## α-cristobalite SiO2(101) with 4.9 single silanols per nm², reaction O-WF5* + Me2NNH2 → O-WF4(NHNMe2)* + HF (co-reactant's ligand exchange; following O-H* + WF6 → O-WF5* + HF; the grafted W is bonded to one O of the surface), 1.63 nm² cell
HSE06-D3(BJ)//r²SCAN+rVV10 with a ωB97M-V cluster correction results
remark: r2SCAN+rVV10 missed its lab check on barriers
activation barrier (from the adsorbed state): 1.27 eV
transition-state energy (relative to the separated reactants): 0.12 eV
reverse barrier (from the adsorbed products): 0.78 eV